First-principles data

AgSbS (#31) | TASK | density of states within about 0.2 eV of the Fermi level: 0.300 states/eV per atom
Fe3VZr2 (#166) | DFT (r2SCAN) (remark: doubtful) | density of states within about 0.2 eV of the Fermi level: 0.750 states/eV per atom | spin polarisation near the Fermi level: 24.65 % | largest spin moment on one atom: 2.446 μB
AlWO4 (#65), +1.2% biaxial strain in the (010) plane | DFT (PBEsol) | density of states within about 0.2 eV of the Fermi level: 0.225 states/eV per atom | energy relative to the unstrained cell: 5.257 meV/atom | mean in-plane stress, positive in tension: 6.889 GPa
VWRhPt (Pmmm) | DFT (r2SCAN) | density of states within about 0.2 eV of the Fermi level: 0.516 states/eV per atom | mean Fermi velocity: 6.012 10⁵ m/s
AlZnRh2 (#123) | DFT-LDA | density of states within about 0.2 eV of the Fermi level: 0.262 states/eV per atom | mean Fermi velocity: 7.536 10⁵ m/s
ZnNiRuY2 (#44), +2% biaxial strain in the (001) plane, other dimensions held | hybrid DFT (HSE06) | density of states within about 0.2 eV of the Fermi level: 0.476 states/eV per atom | energy relative to the unstrained cell: 10.56 meV/atom | mean in-plane stress, positive in tension: 4.092 GPa
LaCu2In3 (P6/mmm) | SG4 | density of states within about 0.2 eV of the Fermi level: 0.371 states/eV per atom
ZnCdMg (#74) | mBEEF | density of states within about 0.2 eV of the Fermi level: 0.261 states/eV per atom
HfRu2Ga (P4/mmm) | DFT (r2SCAN) | density of states within about 0.2 eV of the Fermi level: 0.517 states/eV per atom | mean Fermi velocity: 4.718 10⁵ m/s | Drude plasma energy (mean over directions): 5.089 eV | Drude plasma energy (in the basal plane): 4.573 eV | Drude plasma energy (along c): 5.989 eV | resistivity times mean free path, ρλ (mean over directions): 11.19 10⁻¹⁶ Ω m²
VMoB4 (#191) | hybrid DFT (HSE06) | density of states within about 0.2 eV of the Fermi level: 0.297 states/eV per atom
Ir6CoFe2 (#162), +1.5% biaxial strain in the (0001) plane | PBEsol+SOC | density of states within about 0.2 eV of the Fermi level: 1.040 states/eV per atom | largest spin moment on one atom: 2.504 μB | largest orbital moment on one atom, in size: 0.102 μB
Cu2ScInO2Te2 (#99), at 15 GPa | hybrid DFT (HSE06) | density of states within about 0.2 eV of the Fermi level: 0.170 states/eV per atom
ordered ScTe0.5S0.5 (#160), +1% biaxial strain in the (11-20) plane | vdW-DF (remark: doubtful: the average over energy may be far from the value at the Fermi level itself, and can even change the other way) | density of states within about 0.2 eV of the Fermi level: 0.299 states/eV per atom
Al2TiSi (#63), on the lattice of ZrAl2Si | DFT (PBEsol) | density of states within about 0.2 eV of the Fermi level: 0.339 states/eV per atom
AuNi4Sc (#216), +3.6% uniaxial strain along [111] | rVV10 | density of states within about 0.2 eV of the Fermi level: 1.146 states/eV per atom | energy relative to the unstrained cell: 10.44 meV/atom | uniaxial stress, positive in tension: 6.910 GPa
ordered Sn0.6Ge0.1Si0.3 (#160) | OFR2 (remark: doubtful: the k-mesh, or the interpolation on it, may be too coarse) | density of states within about 0.2 eV of the Fermi level: 0.122 states/eV per atom
Zn2AgAu2La (#164) | HSEsol | density of states within about 0.2 eV of the Fermi level: 0.470 states/eV per atom
YV2Ga2 (I4/mmm), at 5 GPa | r2SCAN+SOC | density of states within about 0.2 eV of the Fermi level: 0.874 states/eV per atom
TaGeSi (#43) | PBEsol+SOC | density of states within about 0.2 eV of the Fermi level: 0.283 states/eV per atom
Al2Pt4ZrY (#187) | SCAN | density of states within about 0.2 eV of the Fermi level: 0.547 states/eV per atom
ZrSc2Mg2 (#139) | WC | density of states within about 0.2 eV of the Fermi level: 0.936 states/eV per atom
Ga5ZnSc (#123) | DFT (PBEsol) | density of states within about 0.2 eV of the Fermi level: 0.331 states/eV per atom
ZrPtGa (P63/mmc), +0.75% uniaxial strain along [11-20] | DFT (r2SCAN) | density of states within about 0.2 eV of the Fermi level: 0.549 states/eV per atom | energy relative to the unstrained cell: 0.673 meV/atom | uniaxial stress, positive in tension: 1.643 GPa
TiNb2C2 (Immm) | BEEF-vdW | density of states within about 0.2 eV of the Fermi level: 0.513 states/eV per atom
Ti2VC (P63/mmc) | vdW-DF-cx | density of states within about 0.2 eV of the Fermi level: 1.082 states/eV per atom
SnSTe (#187), on the lattice of TiSTe | rVV10 | density of states within about 0.2 eV of the Fermi level: 0.476 states/eV per atom
Cu8NiCo (#10) | DFT (r2SCAN) | density of states within about 0.2 eV of the Fermi level: 0.407 states/eV per atom | spin polarisation near the Fermi level: -28.93 % | largest spin moment on one atom: 2.016 μB
Cu3Pd (#194) | DFT (r2SCAN) | density of states within about 0.2 eV of the Fermi level: 0.317 states/eV per atom | energy relative to the I4/mmm structure: -0.34 meV/atom
Sn3Si7 (I-4m2), -1.5% biaxial strain in the (001) plane, other dimensions held | DFT (PBEsol) | density of states within about 0.2 eV of the Fermi level: 0.167 states/eV per atom | energy relative to the unstrained cell: 5.748 meV/atom | mean in-plane stress, positive in tension: -2.600 GPa
GaP (#194) | hybrid DFT (HSE06) | density of states within about 0.2 eV of the Fermi level: 0.253 states/eV per atom | mean Fermi velocity: 8.788 10⁵ m/s
LaCaSe2 (#166) | r2SCAN+SOC | density of states within about 0.2 eV of the Fermi level: 0.425 states/eV per atom | mean Fermi velocity: 5.361 10⁵ m/s
Ag2CuCoBa4N2 (#139) | vdW-DF-cx | density of states within about 0.2 eV of the Fermi level: 0.481 states/eV per atom